AuSc6Se3S2 (No. 12)
functional: r2SCAN meta-GGA
elastic modulus c44: 64.9 GPa
elastic modulus c55: 63.9 GPa
elastic modulus c66: 50.1 GPa
elastic modulus c15: -22.1 GPa
elastic modulus c25: 21.9 GPa
elastic modulus c35: -2.2 GPa

Cs2ZrTe3 (Cmcm)
functional: r2SCAN+rVV10
mean atomic volume: 44.1 Å3/atom